Calculated properties

When gaseous EtC≡CEt (name: 3-hexyne) is calculated with G0W0@ωB97X-D3(BJ)//ωB97X-D3(BJ), the binding energy of occupied level 1 (counted from the highest, with levels of like energy grouped) is 9.6 eV, the binding energy of occupied level 2 (counted from the highest, with levels of like energy grouped) is 13.0 eV, the binding energy of occupied level 3 (counted from the highest, with levels of like energy grouped) is 13.2 eV, the binding energy of occupied level 4 (counted from the highest, with levels of like energy grouped) is 13.8 eV, the binding energy of occupied level 5 (counted from the highest, with levels of like energy grouped) is 15.7 eV and the binding energy of occupied level 6 (counted from the highest, with levels of like energy grouped) is 15.7 eV.
We ran HSE06+D3(BJ)//r²SCAN+rVV10 on Re_4 supported on hydroxylated α-Al$_{2}$O$_{3}$ (0001) with 15.3 bridging OH/nm² (unreacted on the surface) (remark: the same calculation in r2SCAN+rVV10 missed its lab check; the flat form isn't level) and found that its energy of the heaped or upright form less the flat-lying form is 0.02 eV.